r²SCAN with HSE06 band edges gives Sm on ZnO(10-10) (remark: this method failed its lab check; 4f levels left out) an n-type Schottky barrier height of -0.38 eV and a p-type Schottky barrier height of 2.88 eV.